Calculations on the (110) surface of Pt5Al [P4/mmm] (7.9 Å film) with MEAM (force field) yield a surface energy of 2.15 J m⁻².